{"compound": "pristine Cu(111)", "system": "tetrakis(dimethylamido)hafnium adsorbed on a full inhibitor layer of (dimethylamino)dimethyl(octyl)silane (bound by SiMe2(nOct)(NMe2) → SiC12H28N* + ½ H2; 1.3 per nm²), less one molecule per cell,, in-plane cell area 1.48 nm², pressure of the gas 10 Pa", "method": "transition-state theory on rev-vdW-DF2//r2SCAN+rVV10", "remark": "not checked against measurements; with estimated vibrations", "log10 of the equilibrium fractional coverage by the intact molecule at 250 °C, ignoring reactions": -7.7}
{"compound": "m-HfO2 (-111) slab in vacuum (P21/c, 5 cation layers)", "system": "exchange of one O for 2 F on both faces, 4 per face per 44 Å² cell", "method": "r2SCAN+rVV10", "remark": "not checked against measurements", "bulk-referenced out-of-plane strain between cation planes 1 and 2 (labeled from the surface, two-face average) [%]": 5.5, "bulk-referenced out-of-plane strain between cation planes 2 and 3 (labeled from the surface, two-face average) [%]": 0.1}
{"compound": "BN", "space_group": "F-43m", "system": "F on N's site, neutral, 1e20 defects/cm³", "method": "HSE06 (partly with r2SCAN force constants) + T-matrix and Boltzmann transport", "remark": "the same calculation in r2SCAN missed its lab check; from a small supercell, whose images affect the defect strongly; rough, as a distortion around the defect is nearly unstable", "LTC at 300 K with the defect modelled solely by its mass difference ΔM [W/(m K)]": 849, "lattice thermal conductivity κL at 300 K including only the force-constant perturbation of the defect [W/(m K)]": 335}
{"compound": "alpha-quartz SiO2", "space_group": "P3221", "system": "Fe on Si's site, charge +1, spin 3/2, about C2 symmetry, nucleus: O with 1 Si at 1.66 Å and 1 Fe at 1.69 Å, 1.69 Å from the atom with the most spin, mean of 2 alike", "method": "DD-PBE0 on HSE06 geometries", "isotropic ¹⁷O HFCC [MHz]": -26.2, "¹⁷O axial hyperfine parameter b with A∥ = a + 2b [MHz]": 9.12, "oxygen-17 quadrupole coupling constant (QCC) [MHz]": -4.91, "integrated spin magnetization in the atom's Voronoi volume [electrons]": 0.060}